{"compound": "V3W", "space_group": "P4/mmm", "system": "Nb dopant on a W site (Nb_W), 1 out of 8", "method": "r2SCAN-L", "remark": "doubtful: it includes the strain energy of another functional's geometry", "substitution energy [eV]": 0.41}
{"compound": "2H-niobium diselenide", "space_group": "P6_3/mmc", "system": "Cl dopant on a Se site (Cl_Se), 1 out of 16", "method": "PET-OMat-S (machine-learned potential)", "remark": "doubtful: it includes the strain energy of another functional's geometry", "substitution energy [eV]": -0.93}
{"compound": "BaPt2As2", "space_group": "I4/mmm", "system": "Ge dopant on an As site (Ge_As), 1 out of 10", "method": "vdW-DF-cx", "remark": "doubtful: it includes the strain energy of another functional's geometry", "substitution energy [eV]": 0.09}
{"compound": "In4Sn5", "space_group": "I4/mmm", "system": "Pb dopant on a Sn site (Pb_Sn) (next to 8 In and 4 Sn), 1 out of 15", "method": "PET-OMAD-S (machine-learned potential)", "substitution energy [eV]": 0.02}
{"compound": "Ta4Mo3", "space_group": "R3m", "system": "Nb dopant on a Mo site (Nb_Mo) (next to 1 Mo and 7 Ta), 1 out of 12", "method": "GGA-PBEsol", "substitution energy [eV]": 0.39}
{"compound": "Sc2Rh5B2Si", "space_group": "P4/mbm", "system": "Ge dopant on a Si site (Ge_Si), 1 out of 4", "method": "AM05", "remark": "doubtful: it includes the strain energy of another functional's geometry", "substitution energy [eV]": 0.68}
{"compound": "Ca2PdZn4Si3", "space_group": "P-4m2", "system": "Cd dopant on a Ca site (Cd_Ca), 1 out of 8", "method": "MACE-MPA-0 (machine-learned potential)", "substitution energy [eV]": 2.28}
{"compound": "Ta4CuGa", "space_group": "P4/mcc", "system": "Nb dopant on a Ta site (Nb_Ta), 1 out of 16", "method": "r2SCAN+SOC", "remark": "doubtful: it includes the strain energy of another functional's geometry", "substitution energy [eV]": 0.04}
{"compound": "BaCu4P2", "space_group": "C2/m", "system": "Se substituting for P, 1 in 10", "method": "HSE06", "remark": "doubtful: it includes the strain energy of another functional's geometry", "substitution energy [eV]": -0.72}
{"compound": "HfVGa", "space_group": "I4/mmm", "system": "Mn substituting for V, 1 in 10", "method": "HSE06", "substitution energy [eV]": 1.90}
{"compound": "AgCd2GaSe4", "space_group": "Pm", "system": "Si dopant on a Ga site (Si_Ga), 1 out of 4", "method": "PET-OMat-S (machine-learned potential)", "substitution energy [eV]": 1.21}
{"compound": "PtGaSi", "space_group": "F-43m", "system": "Sb dopant on a Si site (Sb_Si), 1 out of 8", "method": "LDA", "remark": "doubtful: it includes the strain energy of another functional's geometry", "substitution energy [eV]": 0.44}